HfFeBC (P4/nmm), +4.5% biaxial strain in the (001) plane; r2SCAN (remark: not the ground state); electronic DOS in a window of about ±0.2 eV centered on the Fermi energy: 0.431 states/eV per atom; near-EF spin polarization: -21.46 %; largest local spin magnetic moment μ_spin: 2.000 μ_B
B2 TiCo (Pm3̄m); HSE06 (remark: doubtful); electronic DOS in a window of about ±0.2 eV centered on the Fermi energy: 0.310 states/eV per atom; near-EF spin polarization: 61.54 %; largest local spin magnetic moment μ_spin: 1.701 μ_B
WMo₅N₃ (P3m1); r2SCAN; electronic DOS in a window of about ±0.2 eV centered on the Fermi energy: 0.525 states/eV per atom
Hf₃Pt (Pm3̄n); PBEsol+SOC; electronic DOS in a window of about ±0.2 eV centered on the Fermi energy: 1.107 states/eV per atom
TiWAlC (P6̄m2), -1% uniaxial strain along [1-100]; PBEsol; electronic DOS in a window of about ±0.2 eV centered on the Fermi energy: 0.543 states/eV per atom; energy difference ΔE with respect to the unstrained lattice: 1.256 meV per atom; uniaxial tensile stress (negative in compression): -2.988 GPa
Mo₃Rh (Pm3̄n); BEEF-vdW; electronic DOS in a window of about ±0.2 eV centered on the Fermi energy: 1.351 states/eV per atom
NbNi (Pmma), +2.4% uniaxial strain along [001]; PBEsol; electronic DOS in a window of about ±0.2 eV centered on the Fermi energy: 1.047 states/eV per atom; mean carrier speed at the Fermi energy: 3.038 10⁵ m/s; uniaxial tensile stress (negative in compression): 4.611 GPa
RbRuO₃ (R3̄m), on the lattice of KRuO3; LDA; electronic DOS in a window of about ±0.2 eV centered on the Fermi energy: 0.462 states/eV per atom
MnGaAl₂ (I4/mmm); PBEsol+SOC; electronic DOS in a window of about ±0.2 eV centered on the Fermi energy: 0.357 states/eV per atom; largest local spin magnetic moment μ_spin: 1.915 μ_B; largest orbital moment magnitude on any atom: 0.008 μ_B
SnPt₂STe₄Se (Cm), +3% shear strain between [001] and [010]; SG4; electronic DOS in a window of about ±0.2 eV centered on the Fermi energy: 0.209 states/eV per atom
PdPt2NiGe2 (P3m1); r2SCAN; electronic DOS in a window of about ±0.2 eV centered on the Fermi energy: 0.360 states/eV per atom
Au2Al2C3 (R3m), at 4.5 GPa; r2SCAN+D4; electronic DOS in a window of about ±0.2 eV centered on the Fermi energy: 0.373 states/eV per atom
K2NiH4 (I4/mmm); LDA; electronic DOS in a window of about ±0.2 eV centered on the Fermi energy: 0.182 states/eV per atom
D019 Ti₃In, +1% biaxial strain in the (0001) plane; SOGGA11; electronic DOS in a window of about ±0.2 eV centered on the Fermi energy: 1.071 states/eV per atom; energy difference ΔE with respect to the unstrained lattice: 1.465 meV per atom; average in-plane stress (tensile positive): 1.832 GPa
B2 titanium monoaluminide (Pm3̄m); HSE06; electronic DOS in a window of about ±0.2 eV centered on the Fermi energy: 0.588 states/eV per atom; mean carrier speed at the Fermi energy: 4.938 10⁵ m/s
WNi₇ (Fm3̄m); HSE06; electronic DOS in a window of about ±0.2 eV centered on the Fermi energy: 0.524 states/eV per atom; near-EF spin polarization: -24.48 %